First-principles data

MgSc2Ru4Al in P4/mmm, neutral Al vacancy, 32-atom cell; HSE06; density of states within about 0.4 eV of the Fermi level: 0.403 states/eV per atom
HoFe3BC in P63/mmc; PBEsol; density of states within about 0.4 eV of the Fermi level: 1.385 states/eV per atom; spin polarisation near the Fermi level: -61.65 %; largest spin moment on one atom: 3.662 μB; energy of mixing from HoFe3B2 and HoFe3C2 in the P6/mmm structure: 4.902 meV/atom
ZrMnIr in C2/m, rhenium replacing manganese, 1 in every 12 substituted; PBEsol; density of states within about 0.4 eV of the Fermi level: 0.923 states/eV per atom; spin polarisation near the Fermi level: -0.66 %; net spin moment of the cell: 1.246 μB; largest spin moment on one atom: 2.255 μB
Li2CuRhO4 in P2/m, gold replacing copper, 1 in every 4 substituted; r²SCAN (remark: doubtful); density of states within about 0.4 eV of the Fermi level: 0.301 states/eV per atom; net spin moment of the cell: 4.111 μB
Sc4PdIn3 in P4/mmm, tungsten replacing scandium (12-fold site), 6.25% W doping; HISS; density of states within about 0.4 eV of the Fermi level: 0.506 states/eV per atom
Ru2NiB2 in P4/mbm, Al substituting for Ni, 1 in 8; HSE06; density of states within about 0.4 eV of the Fermi level: 0.405 states/eV per atom
MnFe5PdNi3 in P4mm; HSEsol; density of states within about 0.4 eV of the Fermi level: 0.396 states/eV per atom; spin polarisation near the Fermi level: -45.36 %; largest spin moment on one atom: 3.849 μB
Hf6NiPd5Ga6 in P3, pair in the far arrangement; PBEsol; density of states within about 0.4 eV of the Fermi level: 0.433 states/eV per atom; interaction energy of the pair (negative for attraction): 0.003 eV